First-principles data

SnC (space group P3m1)
functional: PET-OMat-S (machine-learned potential)
average volume per atom: 16.7 Å3/atom

UAu2Si2 (space group I4/mmm)
functional: r2SCAN
spectral reflectance at 589 nm: 51.99 %
refractive index at 589 nm: 3.540
k (589 nm): 2.980
refractive index at 193 nm: 1.808
k (193 nm): 2.084

K2ZnS2 (space group Ibam)
functional: r2SCAN
direction-averaged hole mass m_h (harmonic mean): 1.440 m_e

FeHgO (space group C2/m), no spin
functional: vdW-DF-C09
remark: doubtful: it includes the strain energy of another functional's geometry
energy difference E − E(FM start): 310.5 meV per Fe atom